Calculated properties

With r²SCAN, we obtain for K migration by the vacancy mechanism in W in Pm-3n (on W's site, paired with a vacancy of W) a net atomic charge of K from Bader analysis, lowest-energy state of 0.54 e, a K magnetic moment in the lowest-energy configuration of 0 μ_B, a relaxation volume in the lowest-energy state of -0.4 Å³ and a minimum K-W distance in the ground state of 2.67 Å.
With r²SCAN, we obtain for substitutional K on the Hf site in amorphous Hf41Si11N48 (mean value over the sites sampled) (remark: a learned potential made the glass) a q_Bader(K) of 0.69 e, a Bader atomic volume of K of 14.9 Å³, a local magnetic moment of K of 0 μ_B and a nearest-neighbor distance of K of 2.46 Å.
With r²SCAN, we obtain for vacancy-mediated migration of potassium in Mo in Im-3m (substituting for Mo, as a complex with a vacant Mo site) a net atomic charge of K from Bader analysis, lowest-energy state of 0.47 e, a K magnetic moment in the lowest-energy configuration of 0 μ_B, a relaxation volume in the lowest-energy state of 1.4 Å³ and a minimum K-Mo distance in the ground state of 2.73 Å.